DFT results

monoclinic ordered TiSi0.5Ge0.5 (C2/m), -1% (001) biaxial strain by r²SCAN (remark: without LO-TO splitting) -> ω_max(Γ) 362 cm^-1